Simulation summary

Formula	Symmetry	System	Functional	Ead (intact H2, r2SCAN) [eV]
HfTiO4	P2/c	(11-1) surface	r²SCAN	-0.21